First-principles data

scalar-relativistic r²SCAN gives an isolated pair of neutral Ti and As atoms (lowest electronic state found, spin-unrestricted) a 2M_S at R = 2 Å of 1.